Q: What does r²SCAN give for Ta3Ru3Pd2 (space group Pmmm, orthorhombic) ((100) biaxial strain, ε = -2.25%)?
A: The longest distance from Ta to its first shell of neighbours is 2.916 Å and the strain normal to the (100) plane is 2.204 %.

Q: What does r²SCAN give for TaNbN (space group Cm, monoclinic) ((001) biaxial strain, ε = -0.75%)?
A: The longest distance from Ta to its first shell of neighbours is 2.154 Å and the strain normal to the (001) plane is 0.696 %.

Q: What does r²SCAN give for Ta2Ni5Pd5 (space group Pmmm) (-1% uniaxial strain along [010])?
A: The longest distance from Ta to its first shell of neighbours is 2.698 Å and the mean transverse strain is 0.383 %.

Q: What does r²SCAN give for Ta3Pd (space group Cmmm, orthorhombic) (P = 8 GPa)?
A: The longest distance from Ta to its first shell of neighbours is 3.422 Å and the change in volume is -3.533 %.